DFT results

| crystal | symmetry | method | remark | formation energy from the elements [eV atom⁻¹] |
|---|---|---|---|---|
| NiRh<sub>2</sub>Zn<sub>3</sub> | P4/mmm | WC | - | -0.4 |
| LaTi<sub>2</sub>Ir<sub>3</sub> | P4/mmm | SevenNet-l3i5 (machine-learned potential) | - | -0.8 |
| tetragonal LiYO2 | I41/amd | mBEEF | - | -3.2 |
| Ti7TaC4 | R3m | r2SCAN | - | -0.8 |
| Mg<sub>4</sub>RhCu<sub>3</sub> | P4/mmm | r2SCAN | - | -0.2 |
| Mg2CdZnSe4 | R3m | r²SCAN+D3(BJ) | doubtful: it includes the strain energy of another functional's geometry | -1.0 |
| MgAu2ZnIn | P3m1 | r²SCAN+SOC | - | -0.4 |
| Co<sub>3</sub>PtN | Pm-3m | PBEsol | - | -0.1 |